First-principles data

LDA predicts that a (010)-oriented surface of NbCoB2 (space group Pnma, orthorhombic) (t_film = 7.9 Å) has a work function Φ of 4.59 eV.
r2SCAN predicts that a (010)-oriented surface of MnRh3Pt (space group P21/m, monoclinic) (t_film = 3.8 Å) (remark: not the ground state; doubtful) has a work function Φ of 4.84 eV.
HSE06 predicts that a (110)-oriented surface of Sc5Co4Pd (space group P4/mmm, tetragonal) (t_film = 4.3 Å) has a work function Φ of 3.14 eV.
PBEsol gives a (110)-oriented surface of Ti3Ta2Ru4Co (space group P4mm, tetragonal) (t_film = 8.6 Å) a work function Φ of 4.59 eV.
HSE06 predicts that a (100)-oriented surface of LaRhSi2 (space group P21/m, monoclinic) (t_film = 8.8 Å) has a work function Φ of 2.78 eV.
PBEsol gives the (11-20) surface of Zr3NbGa2C2 (space group P3m1) (8.1 Å film) a work function Φ of 3.10 eV.
PBEsol predicts that a (100)-oriented surface of YCu2Zn (space group Pnma, orthorhombic) (t_film = 6.8 Å) has a work function Φ of 4.27 eV.
r2SCAN predicts that a (100)-oriented surface of CaZn2AlSi (space group I-4m2, tetragonal) (t_film = 10.0 Å) has a work function Φ of 3.81 eV.
AM05 predicts that the (10-10) surface of La6GaSn2 (space group P-62m) (7.1 Å film) has a work function Φ of 2.08 eV.
HSE06 gives a (001)-oriented surface of Ti4CSb2 (space group I4/mmm, tetragonal) (t_film = 21.0 Å) a work function Φ of 3.73 eV.
HSE06 predicts that a (10-10)-oriented surface of Ca3PtGa3Sn2 (space group P-62m, hexagonal) (t_film = 12.5 Å) (remark: doubtful) has a work function Φ of 3.35 eV.
HSE06 gives the (100) surface of HfNb5C4 (space group C2/m) (13.2 Å film) a work function Φ of 4.33 eV.
HSE06 predicts that a (100) surface slab of In8Se (approx. thickness 11 Å, Fe instead of the outermost In) (remark: doubtful) has a work function Φ of 4.24 eV.
PBEsol gives a (100)-oriented surface of AuAsTe (space group C2/m, monoclinic) (t_film = 22.9 Å) a work function Φ of 4.51 eV.
r2SCAN gives the (11-20) surface of SrZn3 (space group R-3m) (4.3 Å film) a work function Φ of 3.43 eV.
HSE06 gives a (010)-oriented surface of MnFe2Ni3 (space group Amm2, orthorhombic) (t_film = 3.4 Å) a work function Φ of 4.00 eV.
HSE06 predicts that a (001)-oriented surface of FeZn2 (space group I41/amd, tetragonal) (t_film = 5.4 Å) (remark: doubtful) has a work function Φ of 4.27 eV.
PBEsol gives a (101)-oriented surface of Zr4NiAg (space group P4/mcc, tetragonal) (t_film = 4.1 Å) a work function Φ of 3.66 eV.
LDA predicts that a (100)-oriented surface of Ag2Zn3Ga2 (space group C2/m, monoclinic) (t_film = 17.3 Å) has a work function Φ of 4.56 eV.
PBEsol+SOC predicts that a (110)-oriented surface of CoCuInBi (space group Pmc21, orthorhombic) (t_film = 6.4 Å) has a work function Φ of 4.04 eV.
r2SCAN+SOC gives a (11-20)-oriented surface of ZrAuIn (space group P63/mmc, hexagonal) (t_film = 9.6 Å) a work function Φ of 4.29 eV.
GAM gives a (010)-oriented surface of CsRbTlBi (space group Imm2, orthorhombic) (t_film = 9.4 Å) a work function Φ of 2.56 eV.
PBEsol gives a (100)-oriented surface of MgCo4Ge6 (space group I-42m, tetragonal) (t_film = 9.1 Å) a work function Φ of 4.55 eV.
PBEsol predicts that the (110) surface of MgSc3Ir2 (space group P4/mmm) (6.6 Å film) has a work function Φ of 3.72 eV.
HSE06 gives a (101)-oriented surface of BaSc4Al5 (space group P4/mmm, tetragonal) (t_film = 13.6 Å) a work function Φ of 3.17 eV.
r2SCAN+D3(BJ) predicts that a (10-11)-oriented surface of Ca3Sn (space group P63/m, hexagonal) (t_film = 12.4 Å) has a work function Φ of 3.19 eV.
BEEF-vdW predicts that the (010) surface of Zr2ZnAl (space group Amm2) (10.1 Å film) has a work function Φ of 3.51 eV.
r2SCAN gives a (101)-oriented surface of Sc2HfIn3 (space group P4/mmm, tetragonal) (t_film = 12.2 Å) a work function Φ of 3.64 eV.
WC predicts that a (100)-oriented surface of MgZr2Sn (space group I4/mmm, tetragonal) (t_film = 8.6 Å) has a work function Φ of 3.35 eV.
PBEsol gives the (110) surface of RhNi3Al4 (space group P4/mmm) (6.1 Å film) (remark: doubtful: the k-mesh, or the interpolation on it, may be too coarse) a work function Φ of 4.84 eV.
HSE06 gives a (110)-oriented surface of Ca2AuGa (space group Fm-3m, cubic) (t_film = 5.1 Å) a work function Φ of 3.10 eV.
PBEsol predicts that a (101)-oriented surface of Sc3Ir2Zn (space group P4/mmm, tetragonal) (t_film = 6.1 Å) has a work function Φ of 3.60 eV.